First-principles data

Formula, Space group, Case, Theory, Remark, Electron effective mass [electron masses]
C2H6N10O2, "P-1, no. 2", "(001) in-plane biaxial strain of +2%, no out-of-plane cell relaxation", TASK, doubtful, 5.87